monoclinic InFeGaF6 [C2] by HISS (remark: doubtful) -> mean electron mass 0.85 electron masses
ZrSi2-type hafnium digermanide, -1.5% uniaxial strain along [100] by r2SCAN meta-GGA -> longest distance from Hf to its first shell of neighbours 3.116 Å, mean transverse strain 0.439 %
trigonal MnNiS2O8 [P-3m1] by r2SCAN meta-GGA -> shear modulus (Hill average) 38.29 GPa, Young's modulus (Hill average) 102.5 GPa, elastic constant C11 208.9 GPa, elastic constant C12 92.07 GPa, elastic constant C13 67.71 GPa, elastic constant C33 122.6 GPa
rhombohedral MgSn2As2 [R-3m] by AM05 -> volume 24.2 Å³ per atom
Co4Ga3Al [R-3m] by PET-MAD-S 1.6 (machine-learned potential) -> volume 11.4 Å³ per atom
tetragonal Ru2Al3 [I4/mmm], +0.75% uniaxial strain along [100] by r²SCAN-L -> volume 13.6 Å³ per atom
V12SnAs3 [Fm-3] by PBEsol+DMFT -> calculated band gap 0.00 eV
BaSrGeAs2 [P21] by TPSS -> calculated smallest direct gap 0.857 eV
Hf3Mo4 [I4/mmm] by PET-MAD-S 1.6 (machine-learned potential) -> bulk modulus 148 GPa
orthorhombic Nb7C2N5 [Immm], Immm order with 48% unlike pairs by r2SCAN meta-GGA -> density of states within about 0.4 eV of the Fermi level 0.440 states/eV per atom
orthorhombic TiVCu [Cmmm] by PET-OMat-S (machine-learned potential) (remark: without LO-TO splitting) -> top optical phonon 315 cm⁻¹
monoclinic arsenic pentachloride (AsCl5) [P21/c] by rVV10 (remark: doubtful) -> hole mass (harmonic mean over directions) 3.096 m_e